crystal & system & functional & remark & base-10 logarithm of the reaction probability per incident gas molecule at 300 °C, if not blocked by the layer \\
\hline
the reaction CH3CH(CH3)OH* → CH3CH(CH2)OH* + H* on Mo(110) precovered with 5.3 Br per nm² & 1.12 nm² cell & harmonic transition-state theory on optB88-vdW//rev-vdW-DF2 & the same calculation in rev-vdW-DF2 missed its lab check on clean surfaces' barriers; any barrier to entering the layer is left out; may be too fast, as any rise to the separated fragments isn't counted & -5.1 \\